DFT results

At the GLLB-SC level, MgZnSeTe (space group R3m) shows an electron effective mass of 0.15 m_e.